First-principles data

Formula, System, Functional, Remark, Te 3d core-level binding energy shift from the defect-free crystal [eV], Initial-state Te 3d binding-energy shift with respect to the pristine crystal [eV], Core-hole screening component of the tellurium 3d XPS chemical shift vs. the defect-free crystal [eV]
cubic CdTe, "vacancy on the Te sublattice next to a H interstitial, charge +1, atom: Te with 4 Cd at 2.76 to 2.87 Å, 4.7 Å from the defect", r²SCAN ΔSCF, "such values missed their lab check, which had only other elements", 0.37, 0.36, 0.01